First-principles data

Formula	System	Theory	Remark	Result
gas-phase abstraction from Ta(CH$_{3}$)$_{3}$Cl$_{2}$ by SiCl$_{3}$ to form Ta(CH$_{3}$)$_{3}$Cl and SiCl$_{4}$	-	CCSD(T)//ωB97X-D3(BJ)	the same calculation in ωB97M-V missed its lab check on transition metals' reaction enthalpies; strong spin-orbit coupling is left out	reaction enthalpy at 298 K -29.3 kJ/mol
AlCpCl adsorbed on Al-terminated D023-ZrAl3(110)	-	optB88-vdW//rev-vdW-DF2	the same calculation in rev-vdW-DF2 missed its lab check	formation energy (against Al(s), CH4(g), HCl(g) and H2(g)) 2.99 eV
gallium mononitride	Be on the Ga site paired with Mn on the Ga site, charge-state-specific ground-state geometry	HSE	not checked against measurements	relaxation volume (charge 0) -7.6 Å³; slope of the formation energy with tensile biaxial strain in the (001) plane (charge 0) 132 meV/%; slope of the formation energy with tensile strain under uniaxial stress along [100] (charge 0, minimum over orientations) 1 meV/%; slope of the formation energy with tensile strain under uniaxial stress along [100] (charge 0, maximum over orientations) 67 meV/%
atomically adsorbed hydrogen on Cl-covered NiSi$_{2}$(111) (Si-terminated, initial Cl coverage 7.8 per nm²)	A = 1.15 nm²	rev-vdW-DF2	-	net Bader charge on the adsorbate -0.35 e; work function change on adsorption -0.03 eV; highest harmonic wavenumber of the adsorbate 1747 cm-1